compound & symmetry & method & magnetization M [μ_B/atom] \\
\hline
LiLuMg2Cd4Te8 & P3m1 & r2SCAN meta-GGA & 0.00 \\